Simulation summary

HSE06-D3(BJ)//r2SCAN+rVV10 with a ωB97M-V cluster correction gives the etch step (*N)2(*NH)SiF + FNO(g) → (*N)2SiF2 + *NH(NO) (FNO breaking the Si-N back bond (to *NH)) on β-Si3N4(0001) with 6.0 × 10¹⁴ F/cm² and 6.0 × 10¹⁴ NH/cm² (lateral cell size: 1.50 nm²) (remark: r2SCAN+rVV10 missed its lab check on barriers; a lower path may exist) an activation energy from the adsorbed state of 1.58 eV, a TS energy relative to isolated reactants of 1.32 eV, a reverse activation barrier of 0.53 eV and an effective activation energy Ea,eff (greatest rise from any state to any later state) of 1.58 eV.

PBEsol predicts that interstitial Zn in theta-Al2O3 (C2/m) (in the lowest form on its migration path) (remark: not checked against measurements) has a lowest principal value of the defect elastic dipole, q = +2, Fermi energy at the valence-band maximum (expansion positive) of 4.4 eV, a middle principal elastic dipole moment at charge +2, Fermi level at VBM (sign convention: positive expands the crystal) of 17.6 eV and an elastic dipole tensor, max. principal value (q = +2, EF at VBM, > 0 for expansion) of 25.9 eV.

ωB97M-V/C-PCM//B3LYP-D4 gives Si–Si bond breaking by NH3 attack on Si(SiH3)2(OH)-SiH3 in water (cluster model for Si) (adduct-free direct alternative to the lowest reaction path identified, at 1 M etchant with 3 more explicit waters) (remark: this method missed its lab check) an activation free energy at 25 °C (largest rise from the reactants or any earlier minimum) of 121.4 kJ/mol.

PBEsol ΔSCF on r2SCAN+rVV10 geometries gives a C atom (in C4F6; bonded to F and 2 C, and to Ge of the surface) of reacted hexafluorobutadiene (inserted into a surface Ge-Si bond) on Si0.5Ge0.5(100), with OH on each dimer's Si and H on its Ge, on alternate sides of the row (coverage 0.82 per nm²) (remark: its lab check passed, but had no case like this; one random arrangement of the alloy; other products may be lower) a C 1s core ionization energy (relative to the vacuum level of the surface with no adsorbate, calibrated using one experimental peak) of 291.60 eV.

PBEsol on r2SCAN geometries predicts that Zn migration by the vacancy mechanism in IrAl (Pm-3m) (on Ir's site, paired with a vacancy of Ir) (remark: not checked against measurements) has a vacancy–solute binding energy, positive for attraction of 0.01 eV.

HSE06-D3//r2SCAN+rVV10 gives SiMe3Cl adsorbed on bare monoclinic ZrO2(001) (coverage 0.93 per nm², reacted: split into SiC3H9 (on O) and Cl (on Zr), 1 Si-Cl bond opened) (remark: not checked against measurements; the surface is metastable, as it has a lower form; other products may be lower) a reactive adsorption energy relative to the gas-phase molecule (negative = exothermic) of -3.27 eV.

rev-vdW-DF2 predicts that a bilayer of H-WSTe (S-W-Te from the bottom) on H-WSTe (Te-W-S from the bottom) sliding from AbA BcB to AbA CaC stacking (sites lettered from the bottom, anions in capitals) (remark: the same calculation in r2SCAN+rVV10 missed its lab check; sensitive to the choice of valence shells) has a FK-model width of a shear domain boundary of 3.88 nm.

HSE06 predicts that the O–Sn complex (O_i–Sn_Hf) in baddeleyite-type HfO2 (charge -1, spin 1/2, about C1 symmetry, nucleus: O with 2 O at 2.04 to 2.31 Å and 3 Hf at 2.10 to 2.34 Å, part of the defect and with the most spin) (remark: this charge is never the stable one) has a ¹⁷O principal hyperfine coupling constant (smallest in magnitude) of 41.5 MHz, an oxygen-17 hyperfine interaction tensor eigenvalue with the middle absolute value of 42.5 MHz, a ¹⁷O HFC principal value Aii (greatest in magnitude) of -251 MHz and an A_iso^core(¹⁷O) of 84.9 MHz.

rev-vdW-DF2//r2SCAN+rVV10 predicts that the reaction Sb(CH3)3(g) → Sb(CH3)2* + CH3* (dissociative adsorption; Sb(CH3)2 goes to the Sb atom and CH3 to the In atom) at two bonded surface atoms (bare In and bare Sb) on InSb(110) surface without adsorbates (1.80 nm² simulation cell) (remark: r2SCAN+rVV10 missed its lab check on barriers) has an activation energy from the adsorbed state of 1.60 eV, an ETS relative to separated reactants of 0.82 eV and a barrier for the reverse reaction of 1.51 eV.

ωB97X-D3(BJ) predicts that the reactant complex of the gas-phase protolysis Ti(N(CH3)2)2Cl2 + HCOOH → Ti(N(CH3)2)2(HCOO)Cl + HCl (singlet) has a H-Cl bond distance (bond that forms during the reaction) of 2.10 Å and a Mayer bond order of the new H–Cl bond made by the reaction of 0.15.

r2SCAN molecular dynamics predicts that the recoil ejection of Ru from the surface of Ru(0001), with a quarter layer of O in hcp hollows (2×2) (out-of-plane outward kick to Ru, recoil energy 9.66 eV, surface bonds 10 Ru-Ru and 1 Ru-O, 1.14 Å below the highest atom, 1.01 nm² cell, T 0 K, one MD run) has a mag. moment on the Ru (atomic spheres, 13.82 fs) of 0.00 μB, a mag. moment on the Ru (atomic spheres, 25.67 fs) of 2.18 μB, a mag. moment on the Ru (atomic spheres, 41.13 fs) of 2.72 μB, a mag. moment on the Ru (atomic spheres, 58.47 fs) of 2.86 μB, a mag. moment on the Ru (atomic spheres, 76.47 fs) of 2.90 μB and a mag. moment on the Ru (atomic spheres, 97.47 fs) of 2.97 μB.

PBEsol on HSE06 geometries gives the vacancy–Sr complex (V_O–Sr_Hf) in ordered Hf0.5Zr0.5O2 (Pc, monoclinic) (polar orthorhombic phase, Hf and Zr in alternate (001) planes, charge +1, spin 1/2, on the O site with 2 Hf and 1 Zr at a mean 2.11 Å, about C1 symmetry, nucleus: Sr with 7 O at 2.30 to 2.72 Å, part of the defect, 2.65 Å from the atom with the most spin) (remark: this charge is never the stable one; the isotropic part lacks core polarization) an isotropic hyperfine interaction constant A_iso for ⁸⁷Sr of -0.83 MHz and a b(⁸⁷Sr) (hyperfine convention A∥ = a + 2b) of -1.57 MHz.